Calculated properties

Calculations on rhombohedral SrCN2 (01-12) with an orthorhombic Ag2SO4 (011) overlayer with r²SCAN+rVV10 yield a work of separation of 1.06 J m⁻², a shortest interfacial contact distance of 2.15 Å and an interface dipole barrier of 1.26 eV.
With r²SCAN, we obtain for the Ti3Cu/HfO2 interface (remark: a learned potential made the glass) a separated-electrode WF of 3.59 eV and an unrelaxed W_sep of 3.65 J m⁻².
With r²SCAN+rVV10, we obtain for the Hf3Ta2Ge3(10-11) surface in P63/mcm, No. 193 a work function of 3.88 eV.
Calculations on monoclinic Zn3Mo2O9 (001)/β-TeO3 (11-20) with r²SCAN+rVV10 with HSE06 band edges yield an E_v(film) - E_v(substrate) of 1.69 eV and an E_c(film) - E_c(substrate) of 2.95 eV.
Calculations on monoclinic As2Te3 (001) with an orthorhombic Ba2ZnAs2 (110) overlayer with r²SCAN+rVV10 yield a work of separation of 0.697 J m⁻², a shortest interfacial contact distance of 2.35 Å and an interface dipole barrier of -1.96 eV.
Calculations on ErSi on Ga2AsP (001) with r²SCAN with HSE06 band edges (remark: this method failed a lab check: a barrier's change between two contacts on one III–V crystal; this method failed a lab check: a barrier's change between two nitrides or other such compounds on Si or Ge; 4f levels left out) yield a Schottky barrier Φ_n of 0.652 eV and a Schottky barrier Φ_p of 1.16 eV.
Calculations on cubic AgBr (100)/trigonal Nd2O2S (0001), fit 2 with r²SCAN+rVV10 with HSE06 band edges (remark: 4f levels left out) yield an E_v(film) - E_v(substrate) of 0.249 eV and an E_c(film) - E_c(substrate) of -1.70 eV.
With r²SCAN+rVV10 with HSE06 band edges, we obtain for P-3m1 SrZn2As2(0001) on Fm-3m Xe(111) an E_v(film) - E_v(substrate) of 3.29 eV and an E_c(film) - E_c(substrate) of -2.59 eV.
Calculations on orthorhombic Ag2SO4 (001)/tetragonal AgLaOS (001), fit 2 with r²SCAN+rVV10 with HSE06 band edges yield an E_v(film) - E_v(substrate) of -1.14 eV and an E_c(film) - E_c(substrate) of -0.370 eV.
Calculations on hexagonal Ti (10-10) with an orthorhombic W2C (101) overlayer with r²SCAN+rVV10 yield a work of separation of 5.69 J m⁻², a shortest interfacial contact distance of 1.98 Å and a contact potential difference Φ(film) − Φ(substrate) of 0.315 eV.
With r²SCAN+rVV10 with HSE06 band edges, we obtain for tetragonal CdGeAs2 (100)/cubic BaSnO3 (100), fit 2 an E_v(film) - E_v(substrate) of 2.09 eV and an E_c(film) - E_c(substrate) of -0.0410 eV.
Calculations on cubic K2PtCl6 (111)/hexagonal MoTe2 (0001) with r²SCAN+rVV10 with HSE06 band edges yield an E_v(film) - E_v(substrate) of -2.26 eV and an E_c(film) - E_c(substrate) of -0.540 eV.
Calculations on Pm-3m SrTiO3(110) on P-4m2 Ga2AsP(100) [zincblende (110)] with r²SCAN+rVV10 yield a work of separation of 1.27 J m⁻², a shortest interfacial contact distance of 1.97 Å and an interface dipole barrier of -1.48 eV.
Calculations on SrAuGa in Imm2, No. 44 with r²SCAN yield an E_form of -0.73 eV per atom.
Calculations on La2Ir2Si in C2/c, No. 15 with r²SCAN yield a net magnetic moment μ of 0.00 μB per atom.
Calculations on a cubic TiN (100) contact on hexagonal Na3P (0001) with r²SCAN+rVV10 with HSE06 band edges (remark: this method failed a lab check: a barrier's change between two metals on one substrate) yield a Schottky barrier Φ_n of 0.180 eV and a Schottky barrier Φ_p of 0.978 eV.